First-principles data

| compound | space group | method | net magnetization [μB per atom] |
|---|---|---|---|
| Mo2Pd3 | #139 | r2SCAN meta-GGA | 0.00 |
| Tl2BiPuS4 | #10 | r2SCAN+rVV10 | 0.00 |
| C9H6EuN3O7 | #2 | r2SCAN+rVV10 | 0.23 |
| Ta4MnCo | #97 | r2SCAN meta-GGA | 0.32 |
| CrFe2Ni6 | #69 | r2SCAN meta-GGA | 0.65 |
| MnZr6Cl15 | #229 | r2SCAN+rVV10 | 0.09 |
| KPdRhF6 | Imma | r2SCAN meta-GGA | 0.00 |
| YMn3B2 | #191 | r2SCAN meta-GGA | 1.13 |
| Cu3Ni2RhO6 | #12 | r2SCAN+U | 0.17 |
| Sr2LaRuO6 | C2/m | r2SCAN meta-GGA | 0.00 |
| BaNi3S3 | #176 | r2SCAN meta-GGA | 0.00 |
| W2Mn21C6 | #225 | r2SCAN meta-GGA | 0.52 |
| Sc6MnIn2 | #189 | r2SCAN meta-GGA | 0.01 |
| NiCr2V3(PO4)6 | #1 | r2SCAN+U | 0.03 |
| PbCd2MnO6 | #14 | r2SCAN+U | 0.30 |
| Sr2YCu2AlO7 | #46 | r2SCAN meta-GGA | 0.00 |
| Sr2CaScSe4 | #10 | r2SCAN+rVV10 | 0.02 |
| La2CoC | #59 | r2SCAN meta-GGA | 0.00 |
| RbNpMoO6 | #12 | r2SCAN meta-GGA | 0.22 |
| CaFeAl3 | #221 | r2SCAN meta-GGA | 0.20 |
| Sc4MnRu3 | #139 | r2SCAN meta-GGA | 0.00 |
| KPbPu2Br8 | P2/m | r2SCAN+rVV10 | 0.92 |
| Cs2TlVF6 | #166 | r2SCAN+U | 0.20 |
| La12CuIn3 | #123 | r2SCAN meta-GGA | 0.03 |
| ZrTiGa | P4/nmm | r2SCAN meta-GGA | 0.29 |
| NaCo2FeF8 | #65 | r2SCAN+U | 0.00 |
| Rb2FeP2O6 | C2/m | r2SCAN+U | 0.00 |
| Cs4NaU3O12 | #229 | r2SCAN meta-GGA | 0.05 |
| Ba4LaNb3O12 | #42 | r2SCAN meta-GGA | 0.00 |
| Cr(C3H6O)2(SCN)2 | P-1 | r2SCAN+rVV10 | 0.00 |
| Ti6TaZn5 | #71 | r2SCAN meta-GGA | 0.00 |
| LiBaMnS3 | #11 | r2SCAN meta-GGA | 0.00 |